Relaxed structures from a DFT study of the ligand transfer F* + SiI(CH3)3 → I* + SiF(CH3)3, which hands I to a top Zn atom (originally bonded to 4 F and 1 O) on fluorinated wurtzite ZnO(10-10), with 11.9 F per nm²

They can include metastable forms and reference structures, such as a clean host or a free molecule. Learned potentials proposed many of the starting structures, and made any amorphous part.

A slab (C3F32H9IO48SiZn64), relaxed in r2SCAN+rVV10 with the first 72 atoms held:
158
Lattice="12.232 0 0 -5.4269 10.9622 0 0 0 30" pbc="T T F"
F 7.604 2.604 6
F 3.189 5.344 6
F -1.225 8.085 6
F 6.592 10.825 6
F 5.708 0.108 6.566
F 1.293 2.848 6.566
F 9.11 5.589 6.566
F 4.696 8.329 6.566
Zn 0.763 1.065 7.164
Zn 8.58 3.806 7.164
Zn 4.166 6.546 7.164
Zn -0.249 9.287 7.164
Zn 6.806 1.475 7.353
Zn 2.391 4.216 7.353
Zn -2.023 6.957 7.353
Zn 5.794 9.697 7.353
O 2.419 0.333 7.753
O 10.237 3.073 7.753
O 5.822 5.814 7.753
O 1.407 8.554 7.753
F 8.484 0.379 7.923
F 4.069 3.119 7.923
F -0.345 5.86 7.923
F 7.472 8.6 7.923
O 11.643 0.29 8.563
Zn 10.093 1.431 8.645
O 7.228 3.031 8.563
Zn 5.678 4.171 8.645
O 2.813 5.771 8.563
Zn 1.264 6.912 8.645
O -1.601 8.512 8.563
Zn -3.151 9.652 8.645
Zn 3.641 1.34 8.679
Zn -0.774 4.081 8.679
Zn 7.043 6.822 8.679
Zn 2.629 9.562 8.679
F 5.519 0.695 8.988
F 1.105 3.436 8.988
F 8.922 6.176 8.988
F 4.507 8.917 8.988
Zn 12.2 0.006 10.413
Zn 7.785 2.747 10.413
Zn 3.371 5.487 10.413
Zn -1.044 8.228 10.413
O 9.46 1.704 10.505
O 5.045 4.444 10.505
O 0.63 7.185 10.505
O -3.784 9.925 10.505
O 3.331 1.725 10.573
O -1.083 4.466 10.573
O 6.734 7.206 10.573
O 2.319 9.947 10.573
Zn 6.114 0.017 10.766
Zn 1.699 2.757 10.766
Zn -2.716 5.498 10.766
Zn 5.102 8.238 10.766
Zn 9.171 0.023 11.44
Zn 10.832 2.724 11.447
Zn 4.756 2.763 11.44
Zn 0.342 5.504 11.44
Zn 6.417 5.465 11.447
Zn -4.073 8.244 11.44
Zn 2.002 8.205 11.447
Zn -2.412 10.946 11.447
O 0.27 1.677 11.48
O 6.446 1.766 11.519
O 8.087 4.417 11.48
O 2.031 4.507 11.519
O -2.384 7.247 11.519
O 3.673 7.158 11.48
O -0.742 9.898 11.48
O 5.433 9.988 11.519
O 2.491 0.294 13.347
O 8.655 0.39 13.308
Zn 0.798 1.309 13.338
O 10.294 3.034 13.342
O 4.262 3.128 13.324
Zn 8.603 4.059 13.346
O -0.155 5.862 13.307
Zn 4.221 6.812 13.34
O 1.469 8.515 13.337
O 7.646 8.609 13.309
Zn -0.211 9.553 13.346
Zn 6.974 1.415 13.38
Zn 2.583 4.151 13.374
O 5.892 5.761 13.356
Zn -1.826 6.887 13.363
Zn 5.969 9.629 13.377
Zn -0.484 4.104 14.038
Zn 3.907 1.388 14.086
Zn 7.318 6.858 14.052
Zn 2.896 9.6 14.054
O 5.544 0.339 14.217
O 1.147 3.06 14.175
O 8.96 5.825 14.182
O 4.537 8.565 14.219
O 11.678 0.328 14.341
O 7.247 3.081 14.342
O 2.887 5.814 14.33
O -1.576 8.557 14.316
Zn 9.998 1.363 14.411
Zn 1.202 6.83 14.403
Zn -3.248 9.589 14.413
Zn 5.564 4.11 14.477
F -1.073 4.748 15.825
F 6.708 7.52 15.841
F 2.309 10.238 15.844
F 3.321 2.058 15.876
Zn 1.442 2.7 16.078
Zn 9.297 5.433 16.053
Zn 4.815 8.186 16.116
Zn -0.924 8.253 16.148
Zn 0.423 10.928 16.113
Zn 0.087 0.059 16.195
Zn 7.873 2.776 16.193
Zn 3.485 5.551 16.211
O 0.627 7.136 16.229
O 9.437 1.641 16.261
O -3.797 9.867 16.273
O 5.031 4.406 16.357
F 1.75 4.561 16.634
F 6.265 1.735 16.853
F -2.544 7.207 16.85
F 5.288 9.95 16.901
O 0.211 1.731 17.038
O 8.145 4.422 17.047
O 3.585 7.216 17.079
O -0.73 9.867 17.069
Zn 8.015 8.281 17.443
Zn 9.051 0.104 17.484
Zn 0.205 5.613 17.477
Zn 10.773 2.482 17.588
Zn 4.61 2.862 17.639
Zn 6.485 5.138 17.641
Zn 1.922 7.981 17.623
Zn -2.403 10.565 17.641
F 3.647 1.318 18.291
F -0.884 4.229 18.268
F 6.939 6.921 18.273
F 2.524 9.727 18.29
F 9.902 1.24 18.817
F 5.882 3.735 18.823
F 0.809 6.904 18.803
F -3.366 9.351 18.818
H 0.822 1.342 19.231
I 2.813 4.307 19.668
H 2.06 0.578 20.247
C 1.152 1.181 20.26
H -0.683 3.911 20.568
H 0.375 0.611 20.779
Si 1.433 2.776 21.154
C -0.122 3.729 21.486
H 0.09 4.693 21.952
H -0.755 3.15 22.165
H 3.436 2.101 22.438
C 2.475 2.559 22.677
H 2.662 3.509 23.178
H 1.951 1.901 23.377

A slab (C3F32H9IO48SiZn64), relaxed in r2SCAN+rVV10 with the first 72 atoms held:
158
Lattice="12.232 0 0 -5.4269 10.9622 0 0 0 30" pbc="T T F"
F 7.604 2.604 6
F 3.189 5.344 6
F -1.225 8.085 6
F 6.592 10.825 6
F 5.708 0.108 6.566
F 1.293 2.848 6.566
F 9.11 5.589 6.566
F 4.696 8.329 6.566
Zn 0.763 1.065 7.164
Zn 8.58 3.806 7.164
Zn 4.166 6.546 7.164
Zn -0.249 9.287 7.164
Zn 6.806 1.475 7.353
Zn 2.391 4.216 7.353
Zn -2.023 6.957 7.353
Zn 5.794 9.697 7.353
O 2.419 0.333 7.753
O 10.237 3.073 7.753
O 5.822 5.814 7.753
O 1.407 8.554 7.753
F 8.484 0.379 7.923
F 4.069 3.119 7.923
F -0.345 5.86 7.923
F 7.472 8.6 7.923
O 11.643 0.29 8.563
Zn 10.093 1.431 8.645
O 7.228 3.031 8.563
Zn 5.678 4.171 8.645
O 2.813 5.771 8.563
Zn 1.264 6.912 8.645
O -1.601 8.512 8.563
Zn -3.151 9.652 8.645
Zn 3.641 1.34 8.679
Zn -0.774 4.081 8.679
Zn 7.043 6.822 8.679
Zn 2.629 9.562 8.679
F 5.519 0.695 8.988
F 1.105 3.436 8.988
F 8.922 6.176 8.988
F 4.507 8.917 8.988
Zn 12.2 0.006 10.413
Zn 7.785 2.747 10.413
Zn 3.371 5.487 10.413
Zn -1.044 8.228 10.413
O 9.46 1.704 10.505
O 5.045 4.444 10.505
O 0.63 7.185 10.505
O -3.784 9.925 10.505
O 3.331 1.725 10.573
O -1.083 4.466 10.573
O 6.734 7.206 10.573
O 2.319 9.947 10.573
Zn 6.114 0.017 10.766
Zn 1.699 2.757 10.766
Zn -2.716 5.498 10.766
Zn 5.102 8.238 10.766
Zn 9.171 0.023 11.44
Zn 10.832 2.724 11.447
Zn 4.756 2.763 11.44
Zn 0.342 5.504 11.44
Zn 6.417 5.465 11.447
Zn -4.073 8.244 11.44
Zn 2.002 8.205 11.447
Zn -2.412 10.946 11.447
O 0.27 1.677 11.48
O 6.446 1.766 11.519
O 8.087 4.417 11.48
O 2.031 4.507 11.519
O -2.384 7.247 11.519
O 3.673 7.158 11.48
O -0.742 9.898 11.48
O 5.433 9.988 11.519
O 2.482 0.283 13.348
O 8.625 0.403 13.308
Zn 0.803 1.317 13.341
O 10.295 3.016 13.327
O 4.252 3.14 13.311
Zn 8.616 4.06 13.347
O 5.925 5.802 13.35
O -0.159 5.862 13.325
Zn 4.235 6.812 13.339
O 1.453 8.511 13.319
O 7.672 8.585 13.333
Zn -0.219 9.555 13.344
Zn 6.954 1.431 13.381
Zn 2.575 4.168 13.376
Zn -1.851 6.891 13.383
Zn 6.002 9.607 13.366
Zn -0.51 4.103 14.032
Zn 2.869 9.612 14.003
Zn 3.89 1.394 14.051
Zn 7.404 6.83 14.137
O 5.533 0.351 14.22
O 1.148 3.077 14.198
O 9.018 5.745 14.227
O 4.507 8.596 14.164
O 11.637 0.344 14.292
O 7.246 3.085 14.339
O 2.866 5.835 14.337
O -1.524 8.555 14.337
Zn 9.966 1.375 14.4
Zn 5.582 4.143 14.411
Zn 1.174 6.863 14.407
Zn -3.226 9.562 14.46
F 6.536 7.503 15.812
F 3.322 2.069 15.853
F -1.057 4.556 15.883
F 2.209 10.025 15.857
Zn -0.007 0.16 16.143
Zn 1.426 2.743 16.097
F -3.179 7.557 16.094
Zn 4.743 8.252 16.053
Zn 0.356 10.89 16.092
Zn 7.904 2.862 16.179
Zn 3.474 5.591 16.201
Zn 9.367 5.563 16.224
O 9.415 1.655 16.263
O 5.019 4.432 16.266
O 0.674 7.17 16.281
Zn -1.07 8.146 16.253
O -3.863 10.049 16.258
F 6.299 1.701 16.854
F 1.863 4.516 16.896
F 5.227 9.997 16.898
O 8.07 4.509 17.045
O 0.222 1.759 17.075
O 3.595 7.252 17.085
O -0.813 9.849 17.062
Zn 4.651 2.842 17.439
Zn 0.119 5.556 17.42
Zn 1.959 8.181 17.375
Zn 7.852 8.437 17.39
Zn 9.018 0.177 17.496
F -1.589 6.563 17.54
Zn 10.796 2.487 17.65
Zn 6.4 5.225 17.605
Zn -2.472 10.68 17.573
F 3.615 1.431 18.266
F 6.892 7.01 18.265
F 2.464 9.836 18.312
F -0.761 4.119 18.419
F 5.463 3.976 18.797
F -3.366 9.377 18.765
F 9.82 1.303 18.852
H -0.549 9.615 19.287
H -2.403 7.002 19.593
I 1.373 6.652 19.738
C -0.492 9.576 20.378
C -2.097 6.885 20.63
H 0.429 10.073 20.689
H -1.974 5.821 20.84
H -1.346 10.132 20.779
Si -0.561 7.838 20.997
H -2.899 7.276 21.265
C -0.002 7.656 22.759
H 0.972 8.116 22.926
H 0.049 6.609 23.059
H -0.727 8.157 23.408

A slab (C3F32H9IO48SiZn64), relaxed in r2SCAN+rVV10 with the first 72 atoms held:
158
Lattice="12.232 0 0 -5.4269 10.9622 0 0 0 30" pbc="T T F"
F 7.604 2.604 6
F 3.189 5.344 6
F -1.225 8.085 6
F 6.592 10.825 6
F 5.708 0.108 6.566
F 1.293 2.848 6.566
F 9.11 5.589 6.566
F 4.696 8.329 6.566
Zn 0.763 1.065 7.164
Zn 8.58 3.806 7.164
Zn 4.166 6.546 7.164
Zn -0.249 9.287 7.164
Zn 6.806 1.475 7.353
Zn 2.391 4.216 7.353
Zn -2.023 6.957 7.353
Zn 5.794 9.697 7.353
O 2.419 0.333 7.753
O 10.237 3.073 7.753
O 5.822 5.814 7.753
O 1.407 8.554 7.753
F 8.484 0.379 7.923
F 4.069 3.119 7.923
F -0.345 5.86 7.923
F 7.472 8.6 7.923
O 11.643 0.29 8.563
Zn 10.093 1.431 8.645
O 7.228 3.031 8.563
Zn 5.678 4.171 8.645
O 2.813 5.771 8.563
Zn 1.264 6.912 8.645
O -1.601 8.512 8.563
Zn -3.151 9.652 8.645
Zn 3.641 1.34 8.679
Zn -0.774 4.081 8.679
Zn 7.043 6.822 8.679
Zn 2.629 9.562 8.679
F 5.519 0.695 8.988
F 1.105 3.436 8.988
F 8.922 6.176 8.988
F 4.507 8.917 8.988
Zn 12.2 0.006 10.413
Zn 7.785 2.747 10.413
Zn 3.371 5.487 10.413
Zn -1.044 8.228 10.413
O 9.46 1.704 10.505
O 5.045 4.444 10.505
O 0.63 7.185 10.505
O -3.784 9.925 10.505
O 3.331 1.725 10.573
O -1.083 4.466 10.573
O 6.734 7.206 10.573
O 2.319 9.947 10.573
Zn 6.114 0.017 10.766
Zn 1.699 2.757 10.766
Zn -2.716 5.498 10.766
Zn 5.102 8.238 10.766
Zn 9.171 0.023 11.44
Zn 10.832 2.724 11.447
Zn 4.756 2.763 11.44
Zn 0.342 5.504 11.44
Zn 6.417 5.465 11.447
Zn -4.073 8.244 11.44
Zn 2.002 8.205 11.447
Zn -2.412 10.946 11.447
O 0.27 1.677 11.48
O 6.446 1.766 11.519
O 8.087 4.417 11.48
O 2.031 4.507 11.519
O -2.384 7.247 11.519
O 3.673 7.158 11.48
O -0.742 9.898 11.48
O 5.433 9.988 11.519
O 2.489 0.298 13.346
O 8.657 0.392 13.308
Zn 0.797 1.315 13.342
O 10.295 3.034 13.342
O 4.264 3.132 13.322
Zn 8.603 4.059 13.348
O -0.154 5.864 13.305
Zn 4.221 6.811 13.34
O 1.469 8.517 13.337
O 7.641 8.609 13.305
Zn -0.211 9.555 13.346
Zn 6.974 1.414 13.382
Zn 2.58 4.147 13.377
O 5.892 5.761 13.355
Zn -1.827 6.885 13.362
Zn 5.968 9.634 13.378
Zn -0.484 4.105 14.035
Zn 3.907 1.392 14.086
Zn 7.317 6.857 14.051
Zn 2.898 9.601 14.052
O 5.541 0.34 14.218
O 1.143 3.061 14.191
O 8.959 5.826 14.182
O 4.538 8.565 14.216
O 11.679 0.331 14.346
O 7.253 3.077 14.348
O 2.882 5.814 14.326
O -1.58 8.56 14.309
Zn 9.996 1.366 14.418
Zn 1.2 6.833 14.403
Zn -3.254 9.59 14.402
Zn 5.572 4.107 14.477
F -1.068 4.776 15.815
F 6.712 7.519 15.843
F 2.307 10.247 15.839
F 3.32 2.084 15.865
Zn 1.434 2.7 16.099
Zn 9.295 5.438 16.056
Zn 4.822 8.186 16.112
Zn -0.932 8.258 16.138
Zn 0.419 10.933 16.116
Zn 0.082 0.063 16.202
Zn 7.884 2.771 16.204
Zn 3.489 5.552 16.201
O 0.619 7.143 16.229
O 9.451 1.639 16.272
O -3.805 9.858 16.259
O 5.04 4.417 16.354
F 1.751 4.568 16.646
F 6.259 1.74 16.846
F -2.546 7.213 16.859
F 5.286 9.949 16.903
O 8.141 4.427 17.041
O 0.237 1.711 17.085
O 3.589 7.216 17.068
O -0.728 9.863 17.073
Zn 8.005 8.283 17.447
Zn 9.04 0.099 17.48
Zn 0.173 5.606 17.454
Zn 10.796 2.453 17.638
Zn 4.594 2.887 17.636
Zn 6.484 5.133 17.648
Zn 1.921 7.973 17.605
Zn -2.415 10.555 17.603
F 3.633 1.306 18.252
F -0.906 4.229 18.26
F 6.938 6.919 18.279
F 2.505 9.72 18.278
F 9.859 1.231 18.833
F 5.92 3.697 18.821
F 0.893 6.819 18.793
F -3.402 9.391 18.815
I 2.801 4.204 19.604
H 1.617 0.808 19.899
H 4.763 0.898 20.318
C 1.581 1.178 20.923
H 0.621 1.676 21.07
H 5.459 2.325 21.095
C 4.679 1.566 21.174
Si 2.99 2.323 21.298
H 1.621 0.311 21.59
H 4.857 0.985 22.085
C 2.759 3.201 22.922
H 1.81 3.736 22.963
H 3.564 3.914 23.108
H 2.766 2.464 23.731

A slab (C3F32H9IO48SiZn64), relaxed in r2SCAN+rVV10 with the first 72 atoms held:
158
Lattice="12.232 0 0 -5.4269 10.9622 0 0 0 30" pbc="T T F"
F 7.604 2.604 6
F 3.189 5.344 6
F -1.225 8.085 6
F 6.592 10.825 6
F 5.708 0.108 6.566
F 1.293 2.848 6.566
F 9.11 5.589 6.566
F 4.696 8.329 6.566
Zn 0.763 1.065 7.164
Zn 8.58 3.806 7.164
Zn 4.166 6.546 7.164
Zn -0.249 9.287 7.164
Zn 6.806 1.475 7.353
Zn 2.391 4.216 7.353
Zn -2.023 6.957 7.353
Zn 5.794 9.697 7.353
O 2.419 0.333 7.753
O 10.237 3.073 7.753
O 5.822 5.814 7.753
O 1.407 8.554 7.753
F 8.484 0.379 7.923
F 4.069 3.119 7.923
F -0.345 5.86 7.923
F 7.472 8.6 7.923
O 11.643 0.29 8.563
Zn 10.093 1.431 8.645
O 7.228 3.031 8.563
Zn 5.678 4.171 8.645
O 2.813 5.771 8.563
Zn 1.264 6.912 8.645
O -1.601 8.512 8.563
Zn -3.151 9.652 8.645
Zn 3.641 1.34 8.679
Zn -0.774 4.081 8.679
Zn 7.043 6.822 8.679
Zn 2.629 9.562 8.679
F 5.519 0.695 8.988
F 1.105 3.436 8.988
F 8.922 6.176 8.988
F 4.507 8.917 8.988
Zn 12.2 0.006 10.413
Zn 7.785 2.747 10.413
Zn 3.371 5.487 10.413
Zn -1.044 8.228 10.413
O 9.46 1.704 10.505
O 5.045 4.444 10.505
O 0.63 7.185 10.505
O -3.784 9.925 10.505
O 3.331 1.725 10.573
O -1.083 4.466 10.573
O 6.734 7.206 10.573
O 2.319 9.947 10.573
Zn 6.114 0.017 10.766
Zn 1.699 2.757 10.766
Zn -2.716 5.498 10.766
Zn 5.102 8.238 10.766
Zn 9.171 0.023 11.44
Zn 10.832 2.724 11.447
Zn 4.756 2.763 11.44
Zn 0.342 5.504 11.44
Zn 6.417 5.465 11.447
Zn -4.073 8.244 11.44
Zn 2.002 8.205 11.447
Zn -2.412 10.946 11.447
O 0.27 1.677 11.48
O 6.446 1.766 11.519
O 8.087 4.417 11.48
O 2.031 4.507 11.519
O -2.384 7.247 11.519
O 3.673 7.158 11.48
O -0.742 9.898 11.48
O 5.433 9.988 11.519
O 2.482 0.288 13.345
O 8.669 0.387 13.319
Zn 0.795 1.318 13.344
O 10.302 3.029 13.349
O 4.259 3.128 13.307
Zn 8.622 4.07 13.344
O 5.881 5.778 13.339
O -0.169 5.876 13.305
Zn 4.2 6.815 13.348
O 1.478 8.515 13.346
O 7.652 8.611 13.312
Zn -0.214 9.53 13.341
Zn 6.991 1.414 13.377
Zn 2.585 4.147 13.363
Zn -1.848 6.894 13.38
Zn 5.967 9.628 13.379
Zn 3.93 1.369 14.033
Zn -0.499 4.122 14.035
Zn 7.312 6.859 14.054
Zn 2.894 9.608 14.082
O 5.555 0.322 14.179
O 1.137 3.086 14.183
O 8.952 5.823 14.215
O 4.532 8.561 14.224
O 11.672 0.335 14.333
O 7.282 3.079 14.334
O 2.83 5.819 14.312
Zn 9.992 1.366 14.445
Zn 5.601 4.104 14.417
Zn 1.157 6.856 14.422
O -1.548 8.543 14.363
Zn -3.229 9.576 14.419
F 3.332 2.064 15.804
F -1.086 4.817 15.823
F 6.713 7.493 15.844
F 2.288 10.26 15.87
Zn 1.455 2.707 16.063
Zn 9.239 5.436 16.109
Zn 4.83 8.191 16.124
Zn 0.41 10.918 16.083
Zn 0.089 0.028 16.178
Zn 7.885 2.791 16.216
O 5.005 4.43 16.245
Zn 3.44 5.538 16.154
Zn -0.911 8.273 16.231
O 9.445 1.66 16.308
O 0.643 7.12 16.296
O -3.79 9.847 16.267
F 6.141 1.82 16.634
F 1.822 4.486 16.877
F -2.539 7.204 16.889
F 5.289 9.953 16.853
O 0.31 1.676 17.042
O 8.011 4.461 17.061
O 3.647 7.152 17.075
O -0.786 9.943 17.075
Zn 4.58 2.857 17.426
Zn 0.126 5.553 17.457
Zn 8.024 8.305 17.477
Zn 9.042 0.137 17.56
Zn 10.869 2.378 17.61
Zn 6.344 5.216 17.597
Zn -2.458 10.664 17.641
Zn 2.013 7.892 17.69
F 3.495 1.49 18.244
F -0.987 4.153 18.234
F 6.916 6.959 18.28
F 2.702 9.602 18.299
F 7.521 1.246 18.744
F 10.206 1.05 18.842
F 5.42 3.965 18.791
F -3.384 9.433 18.826
I 0.619 6.911 19.641
H 7.831 3.832 20.077
H 5.175 0.484 20.398
Si 7.449 1.427 20.399
H 5.115 2.256 20.418
H 9.333 3.01 20.535
C 8.258 3.06 20.72
C 5.644 1.385 20.804
H 3.943 10.891 20.838
H 2.407 10.011 20.911
C 2.903 10.951 21.16
H 8.108 3.371 21.757
H 5.508 1.364 21.888
H 8.318 0.097 22.248

A slab (C3F32H9IO48SiZn64), relaxed in r2SCAN+rVV10 with the first 72 atoms held:
158
Lattice="12.232 0 0 -5.4269 10.9622 0 0 0 30" pbc="T T F"
F 7.604 2.604 6
F 3.189 5.344 6
F -1.225 8.085 6
F 6.592 10.825 6
F 5.708 0.108 6.566
F 1.293 2.848 6.566
F 9.11 5.589 6.566
F 4.696 8.329 6.566
Zn 0.763 1.065 7.164
Zn 8.58 3.806 7.164
Zn 4.166 6.546 7.164
Zn -0.249 9.287 7.164
Zn 6.806 1.475 7.353
Zn 2.391 4.216 7.353
Zn -2.023 6.957 7.353
Zn 5.794 9.697 7.353
O 2.419 0.333 7.753
O 10.237 3.073 7.753
O 5.822 5.814 7.753
O 1.407 8.554 7.753
F 8.484 0.379 7.923
F 4.069 3.119 7.923
F -0.345 5.86 7.923
F 7.472 8.6 7.923
O 11.643 0.29 8.563
Zn 10.093 1.431 8.645
O 7.228 3.031 8.563
Zn 5.678 4.171 8.645
O 2.813 5.771 8.563
Zn 1.264 6.912 8.645
O -1.601 8.512 8.563
Zn -3.151 9.652 8.645
Zn 3.641 1.34 8.679
Zn -0.774 4.081 8.679
Zn 7.043 6.822 8.679
Zn 2.629 9.562 8.679
F 5.519 0.695 8.988
F 1.105 3.436 8.988
F 8.922 6.176 8.988
F 4.507 8.917 8.988
Zn 12.2 0.006 10.413
Zn 7.785 2.747 10.413
Zn 3.371 5.487 10.413
Zn -1.044 8.228 10.413
O 9.46 1.704 10.505
O 5.045 4.444 10.505
O 0.63 7.185 10.505
O -3.784 9.925 10.505
O 3.331 1.725 10.573
O -1.083 4.466 10.573
O 6.734 7.206 10.573
O 2.319 9.947 10.573
Zn 6.114 0.017 10.766
Zn 1.699 2.757 10.766
Zn -2.716 5.498 10.766
Zn 5.102 8.238 10.766
Zn 9.171 0.023 11.44
Zn 10.832 2.724 11.447
Zn 4.756 2.763 11.44
Zn 0.342 5.504 11.44
Zn 6.417 5.465 11.447
Zn -4.073 8.244 11.44
Zn 2.002 8.205 11.447
Zn -2.412 10.946 11.447
O 0.27 1.677 11.48
O 6.446 1.766 11.519
O 8.087 4.417 11.48
O 2.031 4.507 11.519
O -2.384 7.247 11.519
O 3.673 7.158 11.48
O -0.742 9.898 11.48
O 5.433 9.988 11.519
O 8.668 0.382 13.319
O 4.248 3.125 13.31
Zn 8.618 4.043 13.338
O 5.893 5.777 13.343
O -0.165 5.875 13.312
Zn 4.211 6.806 13.342
O 1.465 8.525 13.333
O 7.671 8.597 13.322
Zn -0.219 9.561 13.347
O 2.479 0.289 13.353
Zn 0.793 1.328 13.352
Zn 6.986 1.395 13.369
O 10.303 3.013 13.352
Zn 2.584 4.163 13.366
Zn -1.841 6.905 13.378
Zn 5.998 9.628 13.369
Zn -0.505 4.12 14.046
Zn 7.362 6.826 14.041
Zn 2.91 9.589 14.045
Zn 3.894 1.387 14.076
O 5.542 0.351 14.217
O 1.145 3.097 14.171
O 8.991 5.783 14.195
O 4.553 8.561 14.192
O 11.689 0.319 14.345
O 7.246 3.067 14.309
O 2.844 5.829 14.331
O -1.568 8.572 14.335
Zn 10.016 1.35 14.44
Zn 5.582 4.11 14.416
Zn 1.165 6.862 14.41
Zn -3.252 9.597 14.461
F 6.759 7.483 15.826
F 3.269 2.055 15.861
F -1.023 4.728 15.874
F 2.274 10.159 15.852
Zn 1.415 2.789 16.078
Zn 9.319 5.369 16.096
Zn 4.898 8.185 16.069
Zn 0.406 10.933 16.105
Zn 0.108 0.087 16.228
Zn 7.85 2.795 16.167
Zn 3.472 5.567 16.183
Zn -0.935 8.31 16.195
O 9.358 1.609 16.276
O 4.987 4.386 16.256
O 0.65 7.202 16.267
O -3.816 9.873 16.329
F -2.546 7.193 16.714
F 6.271 1.734 16.887
O 0.075 1.838 16.883
F 1.847 4.534 16.917
F 5.286 9.954 16.864
O 7.955 4.483 16.955
O 3.684 7.216 17.048
O -0.791 9.95 17.078
Zn 9.008 0.037 17.43
Zn 8.053 8.236 17.426
Zn 4.608 2.84 17.469
Zn 0.27 5.732 17.53
Zn 6.333 5.21 17.615
Zn 2.041 8.005 17.598
Zn 10.687 2.378 17.658
Zn -2.449 10.601 17.772
F 3.618 1.448 18.311
F 6.882 6.961 18.276
F 2.476 9.739 18.328
F 9.944 1 18.83
F 5.413 3.991 18.816
F -3.002 8.965 18.765
F 1.211 0.296 18.942
F 1.197 6.815 18.858
I -1.439 4.558 19.049
H 5.75 9.725 20.128
H 7.129 8.63 20.367
Si 0.983 0.051 20.569
C 6.661 9.554 20.708
H -0.824 1.708 20.751
H 0.763 2.487 20.908
H 3.328 0.645 21.008
H -2.301 9.846 20.961
C 0.178 1.604 21.172
C -2.756 10.78 21.291
H 6.356 9.408 21.748
H 0.081 1.585 22.261
H -2.811 10.765 22.382

A slab (F31IO48Zn64), relaxed in r2SCAN+rVV10 with the first 72 atoms held:
144
Lattice="12.232 0 0 -5.4269 10.9622 0 0 0 30" pbc="T T F"
F 7.604 2.604 6
F 3.189 5.344 6
F -1.225 8.085 6
F 6.592 10.825 6
F 5.708 0.108 6.566
F 1.293 2.848 6.566
F 9.11 5.589 6.566
F 4.696 8.329 6.566
Zn 0.763 1.065 7.164
Zn 8.58 3.806 7.164
Zn 4.166 6.546 7.164
Zn -0.249 9.287 7.164
Zn 6.806 1.475 7.353
Zn 2.391 4.216 7.353
Zn -2.023 6.957 7.353
Zn 5.794 9.697 7.353
O 2.419 0.333 7.753
O 10.237 3.073 7.753
O 5.822 5.814 7.753
O 1.407 8.554 7.753
F 8.484 0.379 7.923
F 4.069 3.119 7.923
F -0.345 5.86 7.923
F 7.472 8.6 7.923
O 11.643 0.29 8.563
Zn 10.093 1.431 8.645
O 7.228 3.031 8.563
Zn 5.678 4.171 8.645
O 2.813 5.771 8.563
Zn 1.264 6.912 8.645
O -1.601 8.512 8.563
Zn -3.151 9.652 8.645
Zn 3.641 1.34 8.679
Zn -0.774 4.081 8.679
Zn 7.043 6.822 8.679
Zn 2.629 9.562 8.679
F 5.519 0.695 8.988
F 1.105 3.436 8.988
F 8.922 6.176 8.988
F 4.507 8.917 8.988
Zn 12.2 0.006 10.413
Zn 7.785 2.747 10.413
Zn 3.371 5.487 10.413
Zn -1.044 8.228 10.413
O 9.46 1.704 10.505
O 5.045 4.444 10.505
O 0.63 7.185 10.505
O -3.784 9.925 10.505
O 3.331 1.725 10.573
O -1.083 4.466 10.573
O 6.734 7.206 10.573
O 2.319 9.947 10.573
Zn 6.114 0.017 10.766
Zn 1.699 2.757 10.766
Zn -2.716 5.498 10.766
Zn 5.102 8.238 10.766
Zn 9.171 0.023 11.44
Zn 10.832 2.724 11.447
Zn 4.756 2.763 11.44
Zn 0.342 5.504 11.44
Zn 6.417 5.465 11.447
Zn -4.073 8.244 11.44
Zn 2.002 8.205 11.447
Zn -2.412 10.946 11.447
O 0.27 1.677 11.48
O 6.446 1.766 11.519
O 8.087 4.417 11.48
O 2.031 4.507 11.519
O -2.384 7.247 11.519
O 3.673 7.158 11.48
O -0.742 9.898 11.48
O 5.433 9.988 11.519
O 2.483 0.29 13.345
O 8.663 0.389 13.308
Zn 0.8 1.324 13.346
O 10.298 3.039 13.344
O 4.249 3.131 13.307
Zn 8.61 4.069 13.348
O 5.882 5.775 13.34
O -0.162 5.874 13.305
Zn 4.197 6.806 13.347
O 1.469 8.516 13.339
O 7.658 8.61 13.31
Zn -0.215 9.547 13.35
Zn 6.986 1.412 13.375
Zn 2.572 4.151 13.374
Zn -1.841 6.892 13.378
Zn 5.977 9.627 13.374
Zn 3.914 1.379 14.049
Zn -0.499 4.123 14.044
Zn 7.316 6.858 14.048
Zn 2.903 9.598 14.048
O 5.551 0.343 14.207
O 1.134 3.081 14.209
O 8.953 5.821 14.21
O 4.54 8.559 14.21
O 11.675 0.334 14.329
O 7.257 3.077 14.337
O 2.841 5.816 14.334
Zn 9.999 1.367 14.414
Zn 5.578 4.113 14.426
Zn 1.164 6.856 14.428
O -1.551 8.547 14.353
Zn -3.23 9.579 14.425
F 3.323 2.061 15.828
F -1.085 4.842 15.816
F 6.714 7.512 15.83
F 2.294 10.247 15.827
Zn 1.438 2.705 16.102
Zn 9.245 5.449 16.109
Zn 4.836 8.178 16.105
Zn 0.425 10.933 16.102
Zn 0.093 0.044 16.174
Zn 7.893 2.806 16.194
Zn 3.447 5.546 16.195
Zn -0.915 8.272 16.22
O 9.436 1.654 16.262
O 5 4.407 16.266
O 0.639 7.129 16.29
O -3.797 9.859 16.269
F 6.273 1.748 16.879
F 1.819 4.49 16.887
F -2.555 7.221 16.883
F 5.282 9.951 16.864
O 8.012 4.468 17.049
O 0.25 1.688 17.059
O 3.61 7.201 17.065
O -0.792 9.944 17.055
Zn 9.047 0.103 17.452
Zn 4.601 2.839 17.467
Zn 0.126 5.568 17.468
Zn 8.007 8.312 17.477
Zn 10.812 2.382 17.65
Zn 6.356 5.19 17.648
Zn 1.984 7.951 17.696
Zn -2.447 10.65 17.665
F -1.002 4.165 18.217
F 3.504 1.475 18.259
F 6.882 6.97 18.265
F 2.543 9.743 18.269
F 9.89 1.168 18.829
F 5.393 3.978 18.818
F -3.409 9.437 18.827
I 0.605 6.941 19.632
